First-principles data

r²SCAN predicts that cobalt (10-11) (space group P6/mmm, no. 191) (9.8 Å film) (remark: doubtful: it includes the strain energy of another functional's geometry) has a γ_surf of 2.1 J m-2. Measurements on Co (Fm-3m) find a mean surface energy of 1.95 J/m² (solid at melting point).

PBEsol gives MgK2GeS4 (100) (space group C2, no. 5) (10.6 Å film) a γ_surf of 0.3 J m-2.

r2SCAN+rVV10 predicts that Hf2MgO5 (001) (space group Cmcm, no. 63) (5.2 Å film) (remark: doubtful: it includes the strain energy of another functional's geometry) has a γ_surf of 2.2 J m-2.

HSE06 gives Sn2Ir3Ti2 (11-20) (space group R3m, no. 160) (6.6 Å film) (remark: doubtful: it includes the strain energy of another functional's geometry) a γ_surf of 1.5 J m-2.

r2SCAN+SOC gives the (110) surface of Pt5B2 (space group C2/c) (9.0 Å film) (remark: doubtful: it includes the strain energy of another functional's geometry) a γ_surf of 1.7 J m-2.

r2SCAN+SOC predicts that SnAu2In2 (10-11) (space group P-3m1, no. 164) (10.1 Å film) has a γ_surf of 0.6 J m-2.

PET-OMat-S (machine-learned potential) predicts that Zn2CdS3 (010) (space group Cc, no. 9) (5.9 Å film) has a γ_surf of 0.4 J m-2.

LDA predicts that LiNaTe (010) (space group Pnma, no. 62) (6.8 Å film) has a γ_surf of 0.5 J m-2.

r2SCAN+rVV10 gives the (100) surface of NbCoP (space group Pnma) (6.1 Å film) a γ_surf of 3.1 J m-2.

r2SCAN+D3(BJ)-ATM predicts that VNbC (010) (space group C2/m, no. 12) (6.0 Å film) (remark: doubtful: it includes the strain energy of another functional's geometry) has a γ_surf of 3.4 J m-2.

PBEsol predicts that Cu3Sr (11-20) (space group R-3m, no. 166) (8.3 Å film) has a γ_surf of 1.1 J m-2.

LDA predicts that Ni5Mo (10-10) (space group P-62m, no. 189) (11.3 Å film) (remark: doubtful: it includes the strain energy of another functional's geometry) has a γ_surf of 3.1 J m-2.

PET-OMat-S (machine-learned potential) predicts that the (110) surface of Ir2Co3 (space group I4/mmm) (5.6 Å film) has a γ_surf of 2.7 J m-2.

MACE-MPA-0 (machine-learned potential) predicts that PtTa5 (110) (space group C2/m, no. 12) (6.3 Å film) has a γ_surf of 2.6 J m-2.

LDA gives SnInZr (001) (space group Cmcm, no. 63) (8.3 Å film) (remark: doubtful: it includes the strain energy of another functional's geometry) a γ_surf of 1.4 J m-2.

r²SCAN predicts that PtBaGe (001) (space group P213, no. 198) (10.1 Å film) has a γ_surf of 1.0 J m-2.

rev-vdW-DF2 gives ordered InTe0.4Se0.2S0.4 (11-20) (space group R-3m, no. 166) (6.2 Å film) (remark: doubtful: it includes the strain energy of another functional's geometry) a γ_surf of 0.4 J m-2.

PBEsol+D3(BJ) predicts that the (10-10) surface of Ca3N2 (space group R-3c) (7.1 Å film) (remark: doubtful: it includes the strain energy of another functional's geometry) has a γ_surf of 1.2 J m-2.

PET-OMAD-S (machine-learned potential) gives Au6Ba2Ge3 (10-10) (space group P-62m, no. 189) (6.8 Å film) a γ_surf of 0.6 J m-2.

PET-OMAD-S (machine-learned potential) predicts that ScCaB4 (11-20) (space group P6/mmm, no. 191) (9.5 Å film) has a γ_surf of 2.1 J m-2.

HSE06 predicts that PdCo4Sc5 (110) (space group P4/mmm, no. 123) (8.7 Å film) (remark: doubtful: it includes the strain energy of another functional's geometry) has a γ_surf of 1.9 J m-2.

r²SCAN gives ordered Mg0.5Hg0.5Te (110) (space group I-42d, no. 122) (6.8 Å film) a γ_surf of 0.3 J m-2.

PBEsol predicts that NbLi2F6 (10-10) (space group P-31m, no. 162) (12.8 Å film) has a γ_surf of 0.3 J m-2.

MACE-MPA-0 (machine-learned potential) gives PtRbCsC2 (11-20) (space group P3m1, no. 156) (5.5 Å film) a γ_surf of 0.1 J m-2.

LDA gives the (001) surface of VMo11 (space group Immm) (19.8 Å film) (remark: doubtful: it includes the strain energy of another functional's geometry) a γ_surf of 3.3 J m-2.

r2SCAN+SOC predicts that ordered Mg0.4Zn0.6Se0.8Te0.2 (11-20) (space group R3m, no. 160) (6.2 Å film) (remark: doubtful: it includes the strain energy of another functional's geometry) has a γ_surf of 0.4 J m-2.

PET-OMat-S (machine-learned potential) predicts that the (100) surface of Au3In4Sn2 (space group I-4m2) (9.3 Å film) has a γ_surf of 0.4 J m-2.

PET-MAD-S 1.6 (machine-learned potential) gives CdNaAs (001) (space group Pnma, no. 62) (16.0 Å film) a γ_surf of 0.5 J m-2.

PBEsol predicts that ZnCoRhTa (110) (space group F-43m, no. 216) (4.2 Å film) has a γ_surf of 2.1 J m-2.

PET-MAD-S 1.6 (machine-learned potential) gives Zn2Cu4Y (101) (space group I4/mmm, no. 139) (3.9 Å film) a γ_surf of 1.6 J m-2.

HSE06 gives the (010) surface of TaSiC2 (space group Cm) (6.5 Å film) (remark: doubtful: it includes the strain energy of another functional's geometry) a γ_surf of 2.0 J m-2.

HSE06 gives InTi4C2P (11-20) (space group P-6m2, no. 187) (6.2 Å film) (remark: doubtful: it includes the strain energy of another functional's geometry) a γ_surf of 2.4 J m-2.